Simulation summary

* Mo2WNbTe8 in P-6m2, No. 187, point defect As_Te (site 4 of 4), sublattice concentration 1/32: WC (remark: doubtful: the cells may differ in a second way, such as a distortion that only some of them made, so their differences needn't come from the stated change) density of states N(E) averaged over approximately EF ± 0.4 eV 0.386 states/eV per atom
* VMo3SeTe7 in P3m1, No. 156, point defect v_Mo^0 (site 2 of 3), supercell size: 36 atoms, reference: pure elements: r2SCAN+rVV10 defect formation energy 3.79 eV
* GaNiTi in P-62m, No. 189, (10-10)-oriented surface, 5.8 Å thin film: r²SCAN workfunction 4.26 eV
* SnHfMg2O6 in R3, No. 146, point defect V_Sn^0, 40-atom supercell: HSE calculated widest band gap in the vicinity of the Fermi level 2.743 eV, calculated energy of the lowest unoccupied state relative to the highest occupied state 0.000 eV, total spin moment per cell 4 μB, maximum atom-resolved spin moment 0.768 μB
* TlMgKSiTe4 in I222, No. 23, point defect Ga_Mg, sublattice concentration 1/4: GGA-PBEsol substitutional energy 1.54 eV
* Sc5Si2Te2, (001) film, about 11 Å thick (on the ordered crystal's own axes): HISS workfunction 2.78 eV
* InAu2Ca in P6_3/mmc, No. 194, (10-10)-oriented surface, 4.1 Å thin film: GGA-PBEsol (remark: doubtful) workfunction 3.62 eV
* ZrNa2Se3 in C2/m, No. 12, (010)-oriented surface, 6.0 Å thin film: r²SCAN (remark: doubtful: it includes the strain energy of another functional's geometry) specific surface energy 0.88 J/m²
* Al2In2BAs4P in Cm, No. 8: HSE formation energy -0.27 eV atom⁻¹
* Ni3Fe2Mn in P4/nmm, No. 129, (100)-oriented surface, 3.5 Å thin film: MEAM (force field) specific surface energy 1.97 J/m²
* double perovskite CaBa2TeO6, (110)-oriented surface, 5.9 Å thin film: HSE average distance from each atom to its closest neighbor 2.089 Å, z_max − z_min of the slab's atomic positions 5.025 Å, smallest interatomic separation 1.862 Å
* CaCo2P2, (100) film, about 8 Å thick (on the ordered crystal's own axes), with Ba for the outermost Ca: GGA-PBEsol density of states N(E) averaged over approximately EF ± 0.2 eV 0.765 states/eV per atom
* Ti5Pd6Al in Immm: EAM (force field) (remark: doubtful: it relaxed to a cell whose proportions differ from the given one's by over 8%) elastic-constant Debye temperature TD 270.3 K
* rutile SnO2 in P42/mnm: HSE calculated widest band gap in the vicinity of the Fermi level 2.844 eV, calculated energy of the lowest unoccupied state relative to the highest occupied state 2.844 eV; vs experimental value: band gap 3.7 eV (rutile, 0 K)
* Co5Ge3 in P6_3/mcm, No. 193: GGA-PBEsol second-order elastic constant C13 76.18 GPa, second-order elastic constant C33 305.7 GPa, second-order elastic constant C44 28.82 GPa, maximum atom-resolved spin moment 0.703 μB, νH 0.357, polycrystalline P-wave velocity 5.009 km/s
* SnPdSe4 in P2/m, No. 10, two-dimensional (2D) nanosheet, 1 ML: rVV10 EA 5.27 eV
* Ga7N2P2As3 in P1, O substituting for N (site 2 of 2), 1 in 4: HSE (remark: doubtful: it includes the strain energy of another functional's geometry) substitutional energy -1.66 eV
* NiPdGe in P4/nmm, No. 129: MS-B86bl density of states N(E) averaged over approximately EF ± 0.4 eV 0.219 states/eV per atom
* KCsO8BrCl in R3m, No. 160: GGA-PBEsol isotropic shear modulus μ (Hill approximation) 5.49 GPa, VRH-averaged elastic modulus E 14.65 GPa, highest Gamma-point phonon wavenumber of the calculated cell 1070 1/cm, mixing enthalpy with respect to R-3m CsKO8Cl2 and R-3m CsKO8Br2 1.138 meV/atom, νH 0.334, polycrystalline P-wave velocity 2.616 km/s
* strontium magnesium pyrophosphate in C2, No. 5: r²SCAN electron effective mass 0.48 mₑ
* Sr2OTe in Cmcm, No. 63, point defect Br_Te, sublattice concentration 1/8: TM calculated widest band gap in the vicinity of the Fermi level 1.483 eV, calculated energy of the lowest unoccupied state relative to the highest occupied state 0.000 eV
* cubic gallium antimonide, point defect Rh_Ga, sublattice concentration 1/16: OFR2 (remark: doubtful: the moment doesn't fit the electron count, so bands are partly filled on this k-mesh) total spin moment per cell 0.667 μB, maximum atom-resolved spin moment 0.213 μB
* IrBaCsH6 in F-43m, No. 216, point defect Ba_i^0, 72-atom supercell: HLE16 total spin moment per cell 2 μB, maximum atom-resolved spin moment 0.186 μB
* GaRuV in I4mm, No. 107, point defect W_V, sublattice concentration 1/9: r²SCAN substitutional energy 1.04 eV